| Compound | System | Method | Remark | Initial-state Ga 1s core-level shift (CLS) from the mean Ga binding energy in the defect-free film [eV] | Initial-state Ga 1s core-level binding energy shift relative to the same atom in the defect-free structure [eV] |
|---|---|---|---|---|---|
| amorphous Ga-Zn oxide (Ga:Zn = 5:1) | Ga atom (bonded to 5 O; 2.68 Å from the defect) at interstitial H (charge -1; as a hydroxyl; nearest metals Ga at 2.5 Å, Zn at 2.6 Å, Ga at 2.7 Å, Zn at 2.8 Å and Ga at 3.0 Å) | r²SCAN | not checked against measurements; a learned potential made the glass; metals trap two of the electrons; without the cell's charged background, about 0.2 eV higher per unit of positive charge; with the core hole its sign may differ | -0.14 | 0.13 |
| am-Ga₂O₃ | Ga atom (bonded to 4 O; 3.31 Å from the defect) at an O vacancy holding one H (charge +1; as H on metal; the missing O was bonded to 3 Ga; nearest metals Ga at 1.7 Å, Ga at 2.1 Å, Ga at 2.3 Å, Ga at 3.3 Å and Ga at 3.3 Å) | r²SCAN | not checked against measurements; a learned potential made the glass; without the cell's charged background, about 0.2 eV higher per unit of positive charge; with the core hole its sign may differ | -0.03 | 0.21 |
| underdense amorphous InGaZnO₄ of density 4.75 g/cm³ | Ga atom (bonded to 4 O; 3.03 Å from the defect) at an O vacancy holding two H (charge 0; as two H on metals; the missing O was bonded to 2 In, 1 Ga and 1 Zn; nearest metals In at 2.0 Å, Ga at 2.3 Å, Zn at 2.6 Å, In at 2.6 Å and Zn at 3.5 Å) | r²SCAN | not checked against measurements; a learned potential made the glass; includes a lasting rearrangement of the glass; with the core hole its sign may differ | 0.26 | 0.01 |
| amorphous InGaO_x (In/Ga = 2/1) | Ga atom (bonded to 4 O; to 5 O without the defect; 2.22 Å from the defect) at an O vacancy (charge 0; the missing O was bonded to 2 In and 2 Ga; nearest metals Ga at 1.6 Å, In at 2.1 Å, Ga at 2.2 Å, In at 2.4 Å and Ga at 3.4 Å) | r²SCAN | not checked against measurements; a learned potential made the glass; the structure isn't a minimum in HSE06; with the core hole its sign may differ | 0.34 | 0.42 |
| amorphous In-Ga oxide (In:Ga = 1:1) | Ga atom (bonded to 4 O; 3.61 Å from the defect) at an O vacancy (charge 0; the missing O was bonded to 3 In and 1 Ga; nearest metals Ga at 1.6 Å, In at 2.1 Å, In at 2.6 Å, In at 2.6 Å and Ga at 3.6 Å) | r²SCAN | not checked against measurements; a learned potential made the glass; with the core hole its sign may differ | 0.50 | 0.03 |
| amorphous GaZnO_x (Ga/Zn = 1/1) | Ga atom (bonded to 4 O; 3.59 Å from the defect) at interstitial H (charge -1; as H on metal; nearest metals Ga at 1.6 Å, Zn at 1.7 Å, Zn at 2.7 Å, Ga at 2.7 Å and Ga at 3.2 Å) | r²SCAN | not checked against measurements; a learned potential made the glass; usually not the lowest form at this charge; includes a lasting rearrangement of the glass; without the cell's charged background, about 0.2 eV higher per unit of positive charge; with the core hole its sign may differ | -0.01 | 0.12 |
| amorphous In-Ga-Zn oxide (In:Ga:Zn = 5:1:3) | Ga atom (bonded to 4 O; 3.33 Å from the defect) at interstitial H (charge -1; as H on metal; nearest metals Zn at 1.7 Å, In at 1.9 Å, Zn at 2.6 Å, In at 3.2 Å and In at 3.3 Å) | r²SCAN | not checked against measurements; a learned potential made the glass; usually not the lowest form at this charge; includes a lasting rearrangement of the glass; without the cell's charged background, about 0.2 eV higher per unit of positive charge; with the core hole its sign may differ | -0.30 | -0.12 |
| amorphous InGaO_x (In/Ga = 1/2) | Ga atom (bonded to 4 O; 3.86 Å from the defect) at interstitial H (charge -1; as a hydroxyl; nearest metals Ga at 2.5 Å, In at 2.7 Å, Ga at 2.8 Å, Ga at 3.0 Å and In at 3.1 Å) | r²SCAN | not checked against measurements; a learned potential made the glass; metals trap two of the electrons, and in HSE06 such forms are almost never as stable as charge +1; without the cell's charged background, about 0.2 eV higher per unit of positive charge; with the core hole its sign may differ | 0.46 | -0.10 |
| a-InGaZnO (In:Ga:Zn = 1:4:1) | Ga atom (bonded to 4 O; 3.65 Å from the defect) at an O vacancy (charge 0; the missing O was bonded to 1 In, 1 Ga and 2 Zn; nearest metals Zn at 1.7 Å, In at 1.7 Å, Zn at 1.8 Å, Ga at 2.4 Å and Ga at 3.6 Å) | r²SCAN | not checked against measurements; a learned potential made the glass; with the core hole its sign may differ | 0.27 | 0.32 |
| amorphous InGaO_x (In/Ga = 1/5) | Ga atom (bonded to 5 O; 3.57 Å from the defect) at interstitial H (charge +1; as a hydroxyl; nearest metals Ga at 2.5 Å, In at 2.6 Å, Ga at 2.6 Å, Ga at 2.7 Å and In at 2.8 Å) | r²SCAN | not checked against measurements; a learned potential made the glass; without the cell's charged background, about 0.2 eV higher per unit of positive charge; with the core hole its sign may differ | 0.11 | 0.06 |
| amorphous GaZnO_x (Ga/Zn = 2/1) | Ga atom (bonded to 5 O; 3.85 Å from the defect) at an O vacancy (charge 0; the missing O was bonded to 3 Ga; nearest metals Ga at 1.3 Å, Ga at 1.8 Å, Ga at 2.9 Å, Zn at 3.4 Å and Ga at 3.5 Å) | r²SCAN | not checked against measurements; a learned potential made the glass; includes a lasting rearrangement of the glass; with the core hole its sign may differ | -0.46 | -0.10 |
| a-InGaZnO (In:Ga:Zn = 2:3:1) | Ga atom (bonded to 4 O; 3.39 Å from the defect) at an O vacancy (charge 0; the missing O was bonded to 2 Ga and 1 Zn; nearest metals Ga at 0.9 Å, Ga at 2.0 Å, Zn at 2.2 Å, Zn at 2.9 Å and Ga at 3.2 Å) | r²SCAN | not checked against measurements; a learned potential made the glass; includes a lasting rearrangement of the glass; with the core hole its sign may differ | 0.14 | 0.07 |
| a-InGaZnO (In:Ga:Zn = 1:3:2) | Ga atom (bonded to 4 O; 3.63 Å from the defect) at an O vacancy (charge 0; the missing O was bonded to 1 In and 2 Zn; nearest metals Zn at 1.8 Å, In at 1.8 Å, Zn at 1.8 Å, In at 3.4 Å and In at 3.4 Å) | r²SCAN | not checked against measurements; a learned potential made the glass; with the core hole its sign may differ | -0.06 | 0.08 |
| a-InGaZnO (In:Ga:Zn = 3:1:1) | Ga atom (neighbours O at 1.91, 1.96, 1.97, 1.98 and 2.18 Å; H at 1.76 Å; nearest metal Zn at 2.91 Å; 1.76 Å from the defect) at interstitial H (charge -1; as H on metal; nearest metals Ga at 1.8 Å, In at 1.9 Å, Zn at 3.0 Å, In at 3.4 Å and In at 3.4 Å) | r²SCAN | not checked against measurements; a learned potential made the glass; usually not the lowest form at this charge; without the cell's charged background, about 0.2 eV higher per unit of positive charge; with the core hole its sign may differ | -0.05 | -0.05 |
| amorphous GaZnO_x (Ga/Zn = 1/5) | Ga atom (bonded to 4 O; 3.09 Å from the defect) at interstitial H (charge -1; as H on metal; nearest metals Zn at 1.6 Å, Ga at 1.7 Å, Ga at 3.1 Å, Zn at 3.2 Å and Zn at 3.4 Å) | r²SCAN | not checked against measurements; a learned potential made the glass; usually not the lowest form at this charge; without the cell's charged background, about 0.2 eV higher per unit of positive charge; with the core hole its sign may differ | 0.03 | -0.18 |
| a-InGaZnO (In:Ga:Zn = 4:1:1) | Ga atom (bonded to 4 O; 2.83 Å from the defect) at interstitial H (charge +1; as a hydroxyl; nearest metals In at 2.5 Å, In at 2.6 Å, In at 2.6 Å, In at 2.7 Å and Ga at 2.8 Å) | r²SCAN | not checked against measurements; a learned potential made the glass; without the cell's charged background, about 0.2 eV higher per unit of positive charge; with the core hole its sign may differ | -0.12 | 0.10 |